crystal & symmetry & theory & result \\
\hline
Cd1 O12 Tl4 U3 & #229 & r2SCAN meta-GGA & volume per atom 16 Å³/atom \\
Fe1 O8 Pu1 Sc2 & #65 & r2SCAN+U & calculated E$_g$ 1.5 eV \\